ReK₂ICl₅ in I4mm; SevenNet-0 (machine-learned potential) (remark: doubtful: the cell and its end members may not have kept one structure); mixing enthalpy with respect to Fm-3m K₂ReI₆ and Fm-3m K₂ReCl₆: 10.57 meV atom⁻¹